DFT results

* free-standing (01-11) film of 4 cation layers cut from hexagonal (P-3m1) La2O3, pristine surface, indexed using lattice parameters 3.9, 3.9 and 6.1 Å: r²SCAN+rVV10 (remark: not checked against measurements) mean cation–O bond length for 3-coordinate O at the surface 2.35 Å, average net atomic charge (Bader) of surface oxygen with 3 cation neighbors -1.37 e, mean cation–O bond length for 4-coordinate O at the surface 2.35 Å, average net atomic charge (Bader) of surface oxygen with 4 cation neighbors -1.34 e, mean cation–O bond length for 5-coordinate O at the surface 2.70 Å, average net atomic charge (Bader) of surface oxygen with 5 cation neighbors -1.44 e
* a free-standing (111) film of 3 cation layers cut from polar orthorhombic (Pca21) ZrO2, polar axis c, in-plane lattice relaxed, with areas as cut, bare, faces named by its polarization as cut: r²SCAN+rVV10 (remark: not checked against measurements; the film left that phase as it relaxed, and what it became depends on the search) average bond length d_avg of O coordinated to 3 metal atoms at the surface with positive polarization charge 2.15 Å, average net atomic charge (Bader) of oxygen with 3 cation neighbors at the polarization's positive face -1.33 e, average bond length d_avg of O coordinated to 4 metal atoms at the surface with positive polarization charge 2.20 Å, average net atomic charge (Bader) of oxygen with 4 cation neighbors at the polarization's positive face -1.35 e
* a free-standing (101) film of 5 cation layers cut from tetragonal (P42/nmc) Hf0.5Zr0.5O2, indexed on a 3.6 × 3.6 × 5.2 Å cell, Hf and Zr in alternate planes, with 3 NH3 taken up on each face per 45 Å² cell: r²SCAN+rVV10 (remark: not checked against measurements; it may have no barrier to the lower form; some molecules are loosely bound and turn easily; sensitive to the arrangement of H; only metastable) mean M–(μ_3-O) bond distance on the face with the lower vacuum energy level 2.11 Å, mean Bader charge on O atoms coordinated by 3 cations on the lower-vacuum-level face -1.32 e, mean M–(μ_4-O) bond distance on the face with the lower vacuum energy level 2.19 Å, mean Bader charge on O atoms coordinated by 4 cations on the lower-vacuum-level face -1.34 e, mean bond length of OH with 2 nearest-neighbour cations at the face of lower vacuum energy 2.20 Å, atoms-in-molecules (AIM) charge averaged over OH species bonded to 2 cations on the face with the lower-lying vacuum level -0.74 e
* isolated slab with 5 metal-atom layers built from bulk ferroelectric Pca21 HfO₂ in the (111) orientation, P ∥ c, 3 H₂O(ads) per face and 1 H⁺ transferred (+ face → − face) per 45 Å² cell: r²SCAN+rVV10 (remark: not checked against measurements) average bond length d_avg of O coordinated to 3 metal atoms at the surface with positive polarization charge 2.13 Å, average net atomic charge (Bader) of oxygen with 3 cation neighbors at the polarization's positive face -1.32 e, average bond length d_avg of O coordinated to 4 metal atoms at the surface with positive polarization charge 2.16 Å, average net atomic charge (Bader) of oxygen with 4 cation neighbors at the polarization's positive face -1.34 e, mean metal–OH distance for OH bonded to 1 metal atom at the positive polar face 2.06 Å, mean Bader charge on OH bonded to 1 cation at the positive polar face -0.67 e
* a free-standing (0001) film of 4 cation layers cut from wurtzite (P63mc) ZnO, bare, faces named by its polarization as cut: r²SCAN+rVV10 (remark: not checked against measurements; the film left that phase as it relaxed, and what it became depends on the search) average bond length d_avg of O coordinated to 3 metal atoms at the surface with positive polarization charge 1.87 Å, average net atomic charge (Bader) of oxygen with 3 cation neighbors at the polarization's positive face -1.26 e
* unsupported (001) thin film of I41/amd anatase TiO₂ with a thickness of 6 metal-atom layers, 2×2 cell of area 57 Å², 3 O on each side replaced one-for-one with NH: r²SCAN+rVV10 (remark: not checked against measurements) mean cation–O bond length for 3-coordinate O at the surface 1.95 Å, average net atomic charge (Bader) of surface oxygen with 3 cation neighbors -1.21 e